| crystal | space group | system | method | calculated band gap Eg [eV] | lab value |
|---|---|---|---|---|---|
| monoclinic InGaAl2B2As6 | Pm, #6 | - | r2SCAN meta-GGA | 0.4 | - |
| monoclinic FeBi2F8 | C2/m, #12 | (001) surface plane, 8.8 Å thick film | r²SCAN+rVV10 | 1.0 | - |
| orthorhombic TeSe | P212121, #19 | - | HSE06 hybrid DFT | 0.0 | Se0.5Te0.5 (alloy, P3121): optical gap 0.75 eV (approximate, nominal composition, optical absorption) |
| monoclinic Ga4Se3S | C2/m, #12 | 2D sheet, thickness 1 layer | HISS+SOC | 3.3 | - |
| orthorhombic Hf3MnN | Cmcm, #63 | (110) surface plane, 9.3 Å thick film | HSE06 hybrid DFT | 0.0 | - |
| orthorhombic Fe5Si | Cmmm, #65 | (010) surface plane, 5.9 Å thick film | HSE06 hybrid DFT | 0.0 | - |
| monoclinic Mg2Hg2Pb3GeAs8 | C2, #5 | - | DFT (PBEsol) | 0.0 | - |
| TaRuCo2 | I4/mmm | (100) surface, 7.4 Å film | HSE06 hybrid DFT | 0.0 | - |
| Sr3SSe2 | Immm | (010) surface, 9.2 Å film | HSE06 hybrid DFT | 3.3 | - |
| orthorhombic TlO4Br | Pnma, #62 | (001) surface plane, 11.4 Å thick film | HSE06 hybrid DFT | 4.8 | - |
| HfNbCSn | - | thin film exposing the (10-10) face, thickness ≈ 8 Å | DFT-LDA | 0.0 | - |
| monoclinic CuSn2GaO4 | C2/m, #12 | - | HISS | 2.2 | - |